DFT results

With HSE12s, we obtain for a sheet of As2O3 (C2) (1 layer) a computed energy gap of 5.47 eV. Measurements on bulk As2O3 (phase not stated) find a band gap of 4.0 eV (approximate value).
Calculations on Ba3FeSn2O9 (P-3m1) with MS-PBEl yield a net magnetization of 0.27 Bohr magnetons per atom.
With r²SCAN+rVV10, we obtain for a sheet of WMoTe4 (Cmm2) (1 layer) a cleavage energy Ecl of 0.32 J/m^2.
Calculations on substitutional Nb on the Li site (NbLi) in ferroelectric LiTaO₃ (substituted fraction x = 1/8) with PET-OMat-S (machine-learned potential) yield a substitutional energy of 3.52 eV.
With DFT (PBEsol), we obtain for Mg₂Cd₂HgSeTe₄ (Cm, monoclinic) a vt (polycrystal) of 1.555 km s⁻¹, a Debye temperature derived from elastic moduli of 163.0 K and a hole conductivity effective mass (directional harmonic mean) of 0.200 mₑ.
With DFT (LDA), we obtain for a neutral Al monovacancy (VAl) (site 2 of 3) in indium aluminum phosphide In₂Al₃P₅ (Cm, monoclinic) (supercell of 30 atoms) (remark: doubtful: the moment doesn't fit the electron count, so bands are partly filled on this k-mesh) a total magnetic moment per cell of 1.374 μ_B and a largest local magnetic moment (spin contribution) of 0.166 μ_B.
With hybrid DFT (HSE06), we obtain for substitutional Au on the Pd site (AuPd) (site 1 of 2) in palladium fluoride PdF₃ (P321, trigonal) (substituted fraction x = 1/9) (remark: doubtful: the cell isn't fully relaxed) a D(E) averaged from about 0.4 eV below to about 0.4 eV above EF of 0.153 states/eV per atom.
Calculations on the (010) surface of Rh5Sn (C2/m) (7.8 Å film) with MVS yield a work function of 4.88 eV.
With TASK, we obtain for a (100)-oriented surface of cerium ruthenium phosphide CeRu₂P₂ (I4/mmm, tetragonal) (6.0 Å thick) (remark: doubtful: the cell's symmetry or starting geometry may have kept it from a lower structure) a work function of 3.78 eV.
With DFT (PBEsol), we obtain for a neutral Nb monovacancy (VNb) (next to 3 C and 3 N) in HfNbCN (P3m1, trigonal) (supercell of 32 atoms) a D(E) averaged from about 0.4 eV below to about 0.4 eV above EF of 0.325 states/eV per atom.
With DFT (r2SCAN), we obtain for Ni substituting for Ir (site 2 of 2) in V3MnIr4 (Cmmm) (1 in 16) (remark: doubtful) a substitutional energy of 0.71 eV.
Calculations on the Pt-Au-Mg-Ag compound Pt₄Au₄MgAg₇ (R3m, rhombohedral) with EAM (force field) yield a Debye temperature derived from elastic moduli of 211.7 K.
With HSEsol, we obtain for the Pd-Ag-Sn compound Pd₂AgSn (P4/mmm, tetragonal) a D(E) averaged from about 0.4 eV below to about 0.4 eV above EF of 0.381 states/eV per atom.
With PET-OMat-S (machine-learned potential), we obtain for the lanthanum iron carbide LaFe₂C₂ (Fddd, orthorhombic) a lowest optical-branch frequency at the BZ center (negative for an imaginary mode) of 105.1 cm-1.
With DFT (r2SCAN), we obtain for substitutional Cd on the Bi site (CdBi) (site 1 of 3) in silver bismuth sulfide AgBi₃S₅ (C2/m, monoclinic) (substituted fraction x = 1/18) (remark: doubtful) a substitutional energy of -0.20 eV.
Calculations on the Sc-Zr-Al compound ScZr₂Al (P4/mmm, tetragonal) with WC yield a D(E) averaged from about 0.4 eV below to about 0.4 eV above EF of 0.940 states/eV per atom.
With DFT (r2SCAN), we obtain for the strontium oxide SrO₂ (Pnma, orthorhombic) a median of the optical transition energies of 10.10 eV.
With DFT (r2SCAN), we obtain for substitutional Ti on the Al site (TiAl) in B8 AlP (substituted fraction x = 1/18) an a of 3.587 Å, a c-axis lattice parameter of 5.738 Å, an average bond length at the dopant site (6 nearest neighbors) of 2.532 Å and a volumetric strain based on volume per atom of 0.354 %.
Calculations on the (010) surface of CsK2Br3 (Immm) (10.3 Å film) with hybrid DFT (HSE06) yield a computed Eg (direct) of 5.367 eV.
With hybrid DFT (HSE06), we obtain for a (100)-oriented surface of magnesium zinc oxide Mg₃ZnO₄ (P4/nmm, tetragonal) (4.5 Å thick) a γ_surf of 2.30 J/m^2.
Calculations on IrGaAl4 (I41/amd) with DFT (PBEsol) yield a lowest optical-branch frequency at the BZ center (negative for an imaginary mode) of 108.0 cm-1.
Calculations on a (110)-oriented surface of La-Y-Ni-Cu compound LaYNiCu (Amm2, orthorhombic) (8.5 Å thick) with DFT (LDA) (remark: doubtful: it includes the strain energy of another functional's geometry) yield a γ_surf of 1.14 J/m^2.
Calculations on the lithium gallium lead oxide LiGaPb₂O₆ (P-31m, trigonal) with MACE-MPA-0 (machine-learned potential) yield a formation energy from the elements of -1.26 eV atom⁻¹.
Calculations on the titanium iridium oxide TiIrO₄ (I4₁md, tetragonal) with DFT (LDA) (remark: doubtful: it includes the strain energy of another functional's geometry) yield a formation energy from the elements of -2.22 eV atom⁻¹.
With rev-vdW-DF2, we obtain for substitutional Cd on the Ti site (CdTi) in B2 TiRu (substituted fraction x = 1/16) a D(E) averaged from about 0.4 eV below to about 0.4 eV above EF of 0.306 states/eV per atom.
Calculations on Zn substituting for Cu (site 2 of 2) in CuBiO2 (P-1) (1 in 6) with DFT (PBEsol) (remark: doubtful: it relaxed to a cell whose proportions differ from the given one's by over 8%) yield a substitutional energy of 0.20 eV.
With hybrid DFT (HSE06), we obtain for substitutional C on the N site (CN) (site 2 of 7) in yttrium scandium aluminum nitride YSc₅AlN₇ (Cm, monoclinic) (substituted fraction x = 1/14) a computed width of the largest electronic gap close to EF of 0.543 eV, a computed energy gap between occupied and unoccupied states of 0.543 eV, a total magnetic moment per cell of 1 μ_B and a largest local magnetic moment (spin contribution) of 0.488 μ_B.
With optPBE-vdW, we obtain for a neutral K monovacancy (VK) in K₂GeCl₆ (I4/m, tetragonal) (supercell of 36 atoms) (remark: doubtful: the moment doesn't fit the electron count, so bands are partly filled on this k-mesh) a total magnetic moment per cell of 0.586 μ_B and a largest local magnetic moment (spin contribution) of 0.026 μ_B.
With DFT (r2SCAN), we obtain for a (100)-oriented surface of potassium sulfide K₂S₃ (Cmc2₁, orthorhombic) (3.6 Å thick) a γ_surf of 0.32 J/m^2.
With DFT (LDA), we obtain for the (110) surface of BaCu4P2 (C2/m) (7.6 Å film) (remark: doubtful: this method may have relaxed the cell to another structure than the given one) a work function of 4.06 eV.
With DFT (PBEsol), we obtain for Li substituting for Zn (site 4 of 4) in Be2Zn4SeTe5 (Cm) (1 in 12) a substitutional energy of -0.22 eV.
With SOGGA, we obtain for the lanthanum copper hafnium nitride LaCuHf₂N₄ (Cmcm, orthorhombic) an atomic volume of 12.3 Å³/atom.